First-principles data

crystal & symmetry & case & method & remark & result \\
\hline
BaSrZrTaO$_6$ & P4/nmm, no. 129 & - & HSE06 & - & density of electronic states g(E) within roughly 0.4 eV on either side of the Fermi level 0.174 states/eV per atom \\
SrCa$_2$Ni$_9$ & R-3m, no. 166 & - & r²SCAN & doubtful: the average over energy may be far from the value at the Fermi level itself, and can even change the other way & density of electronic states g(E) within roughly 0.4 eV on either side of the Fermi level 0.856 states/eV per atom \\
TaTiSi$_4$ & P2/c, no. 13 & (100) plane strained biaxially by -1.5% & HSE06 & - & density of electronic states g(E) within roughly 0.4 eV on either side of the Fermi level 0.215 states/eV per atom; strain energy 8.042 meV per atom; half-trace of the in-plane stress tensor (compression negative) -6.333 GPa \\
ordered TaSe$_{0.25}$S$_{2.75}$ & Pm, no. 6 & (010) biaxial strain, ε$_∥$ = +2%, ε$_⊥$ = 0 & LDA & - & density of electronic states g(E) within roughly 0.4 eV on either side of the Fermi level 0.216 states/eV per atom \\
Mn$_6$Fe$_3$Co$_2$Ni & Cm, no. 8 & (001) plane strained biaxially by +1% & r²SCAN & - & density of electronic states g(E) within roughly 0.4 eV on either side of the Fermi level 1.290 states/eV per atom; strain energy 3.362 meV per atom; half-trace of the in-plane stress tensor (compression negative) 5.120 GPa \\
BaMg$_2$ & C2/c, no. 15 & - & r²SCAN & - & density of electronic states g(E) within roughly 0.4 eV on either side of the Fermi level 0.878 states/eV per atom \\
SrCaPt$_6$Ga$_4$ & P6/mmm, no. 191 & - & r²SCAN & doubtful & density of electronic states g(E) within roughly 0.4 eV on either side of the Fermi level 0.231 states/eV per atom \\
Nb$_2$W$_3$S$_2$Se$_8$ & P3m1, no. 156 & - & MVS & - & density of electronic states g(E) within roughly 0.4 eV on either side of the Fermi level 0.442 states/eV per atom \\